Formula, Space group, System, Method, Remark, Result
CuCl(110) facet, -, "reaction Cu* + Cl* + CH3CN(g) → Cu vacancy + CuCl(CH3CN)(g) at a top Cu atom (originally bonded to 3 Cl), 1.60 nm^2 surface supercell", RPBE//r²SCAN+rVV10, "not checked against measurements; the whole slab distorted, so it may not be the real surface", overall reaction energy per atom removed -0.15 eV
gaseous GeF(NH2)2, -, name: diamidofluorogermanium, G0W0@ωB97X-D3(BJ)//ωB97X-D3(BJ), not checked against measurements, "binding energy of occupied level 1 (counted from the highest, with levels of like energy grouped) 8.8 eV; binding energy of occupied level 2 (counted from the highest, with levels of like energy grouped) 10.6 eV; binding energy of occupied level 3 (counted from the highest, with levels of like energy grouped) 10.7 eV; binding energy of occupied level 4 (counted from the highest, with levels of like energy grouped) 11.5 eV; binding energy of occupied level 5 (counted from the highest, with levels of like energy grouped) 13.4 eV; binding energy of occupied level 6 (counted from the highest, with levels of like energy grouped) 14.2 eV"
reaction SiH3CH3* → CH3* + SiH3* on Ni/Si-terminated NiSi(111) precovered with 5.2 CH3 per nm², -, cell cross-section 1.16 nm^2, harmonic transition-state theory on optB88-vdW//rev-vdW-DF2, "the same calculation in rev-vdW-DF2 missed its lab check on clean surfaces' barriers; the barrier may be too high, as the path starts above the reactants' lowest state; the layer rearranges into a higher form than its reference, and a lower one may exist", "log10 of the forward rate constant in s⁻¹ (200 °C) -10.3; log10 of the forward rate constant in s⁻¹ (300 °C) -6.9; log10 of the forward rate constant in s⁻¹ (400 °C) -4.4; log10 of the backward rate constant in s⁻¹ (300 °C, per site at unit coverages) 0.6; log10 of the reaction probability per collision from the gas (300 °C, if the layer doesn't block it) -18.7"
VN (vanadium nitride), No. 187, "dissolved In, chemical potentials bounded by the elemental phases or spontaneous vacancy formation, competing compounds not considered", RPBE on r²SCAN geometries, the same calculation in r2SCAN missed its lab check; a structure wasn't relaxed in its final electronic state; this route is in doubt, "equilibrium activation energy of diffusion by V vacancies, from its most stable site (V-rich) 5.83 eV; equilibrium activation energy of diffusion by N vacancies, from its most stable site (V-rich) 7.14 eV; equilibrium activation energy of diffusion by V vacancies, from its most stable site (N-rich) 3.88 eV; equilibrium activation energy of diffusion by N vacancies, from its most stable site (N-rich) 12.98 eV"
clean Ru(0001) surface, -, "band of the skeletal bend at Ru bonded to C and 9 Ru (mixed with the skeletal bend at CH2 bonded to C and three Ru; antisymmetric Ru-C stretch of CH2 bonded to C and three Ru; one mode per cell) at the reacting site before the step ZnEt* → Zn* + Et* (earlier: ZnEt2 dissociates at its bond to Et), supercell cross-section 1.0 nm²", rev-vdW-DF2, not checked against measurements, "infrared intensity (per cell, field normal to the surface) 0.0 km/mol"
amorphous In-Ga-Zn oxide (In:Ga:Zn = 3:1:1), -, "O atom (bonded to 3 In and 1 Zn; 3.93 Å from the defect) at interstitial H (charge -1; as a hydroxyl; nearest metals Ga at 2.5 Å, In at 2.6 Å, In at 2.7 Å, Zn at 2.8 Å and In at 2.8 Å)", r²SCAN, "not checked against measurements; a learned potential made the glass; it may ionize in a larger cell; metals trap two of the electrons, and in HSE06 such forms are almost never as stable as charge +1; without the cell's charged background, about 0.2 eV higher per unit of positive charge; with the core hole its sign may differ", initial-state O 1s binding-energy shift (relative to its element's mean in the defect-free film) 0.10 eV; initial-state O 1s binding-energy shift (relative to the same atom without the defect) 0.24 eV
amorphous indium gallium oxide with an atomic In:Ga ratio of 3:1, -, "O atom (bonded to 3 In; 3.87 Å from the defect) at an O vacancy (charge +2; the missing O was bonded to 3 In and 1 Ga; nearest metals In at 2.0 Å, In at 2.0 Å, Ga at 2.2 Å, In at 2.6 Å and Ga at 3.7 Å)", r²SCAN, "not checked against measurements; a learned potential made the glass; without the cell's charged background, about 0.2 eV higher per unit of positive charge; with the core hole its sign may differ", initial-state O 1s binding-energy shift (relative to its element's mean in the defect-free film) -0.60 eV; initial-state O 1s binding-energy shift (relative to the same atom without the defect) -0.10 eV
OH-terminated m-ZrO2(-111) (4.5 bridging OH nm⁻²), -, "intact adsorbed imidazole, θ = 0.75 nm⁻²", r²SCAN on r²SCAN+rVV10 geometries, -, shift of the vacuum level by the adsorbate (relative to the adsorbate-free surface) -1.01 eV
O-site C with added H close to the a-HfO2/a-InGa3Zn2O8 interface, -, "6.8 Å deep in a-InGa3Zn2O8, measured from interface 2", HSE06, one site in one model, net spin moment (charge state +1) 0.00 μB
underdense amorphous InGaZnO4 of density 4.75 g/cm³, -, "O atom (neighbours Ga at 1.84 Å (which has 4 O), In at 2.12 Å (3 O), Zn at 2.13 Å (4 O), In at 2.21 Å (6 O); 3.18 Å from the defect) at an O vacancy holding one H (charge -1; as H on metal; the missing O was bonded to 3 In; nearest metals In at 1.7 Å, In at 1.7 Å, In at 2.2 Å, Zn at 3.1 Å and Zn at 3.3 Å)", LAK on r²SCAN geometries, "such values missed their lab check; a learned potential made the glass; it may ionize in a larger cell; metals trap two of the electrons, and in HSE06 such forms are almost never as stable as charge +1", quadrupole coupling C_Q of ¹⁷O -1.40 MHz; field-gradient asymmetry η 0.10
bare hexagonal La2O3(0001), -, "Hf atom (bonded to 4 Cl, and to O of the surface) of intact adsorbed HfCl4, coverage 0.83 per nm²", PBEsol ΔSCF on r²SCAN+rVV10 geometries, "not checked against measurements; a little less sure, as it converged slowly; less sure for a transition metal in a compound", core-level Hf 4f7/2 binding-energy shift (relative to Hf bonded to 4 Cl in gaseous HfCl4) -2.68 eV
(0001) face of β-Si3N4 bearing 6.0 NH2 and 6.0 NH per 100 Å², -, "reaction N-H* + N-Si(NH2)3* → (N)2Si(NH2)2* + NH3 (condensation; following N-H* + SiCl4 → N-SiCl3* + HCl and then N-SiCl3* + NH3 → N-SiCl2(NH2)* + HCl and then N-SiCl2(NH2)* + NH3 → N-SiCl(NH2)2* + HCl and then N-SiCl(NH2)2* + NH3 → N-Si(NH2)3* + HCl; the grafted Si is bonded to one NH of the surface), slab area 1.50 nm² per cell", rev-vdW-DF2//r²SCAN+rVV10, not checked against measurements; includes a rearrangement after desorption; the by-product is still bonded, desorption energy of the gaseous product -1.10 eV
"4H-SiC(000-1) with a full H monolayer on the surface C atoms, after 3.1 nm⁻² of the H have been replaced by Cl", -, "reaction H(surface) + HCl(g) → Cl(surface) + H2(g), 0.98 nm^2 surface supercell", r²SCAN+rVV10, this method missed its lab check on metals; on the hexagonally stacked one of this polytype's two terraces, mean reaction energy (from zero up to this coverage) 0.71 eV; mean reaction energy (from 1.0 per nm² up to this coverage) 0.73 eV
O vacancy near the interface of HfO2/SiO2 on the Si(001) substrate, -, "d = 1.7 Å into a-SiO2 from the second SiO2–HfO2 interface (#3), 2 Si nearest neighbours", HSE06, one site in one model; not converged with the cell's size; this method missed its lab check, effective correlation energy U (charge +1) -1.96 eV
alpha-Al2O3, R-3c, "interstitial Ru, charge +1, spin 1/2, about Ci symmetry, nucleus: Al with 6 O at 1.84 to 1.97 Å, 3.67 Å from the atom with the most spin, mean of 2 alike", HSE06, the isotropic part lacks core polarization, principal ²⁷Al hyperfine value (smallest in size) 1.14 MHz; principal ²⁷Al hyperfine value (middle in size) 1.21 MHz; principal ²⁷Al hyperfine value (largest in size) 2.35 MHz
amorphous oxide with a metal composition of In:Ga:Zn = 1:2:1, -, "Zn atom (bonded to 4 O at 1.87 to 2.12 Å), quenched sample no. 8, free of defects", r²SCAN with semicore states, such values missed their lab check; a learned potential made the glass, quadrupole coupling C_Q of ⁶⁷Zn -23.2 MHz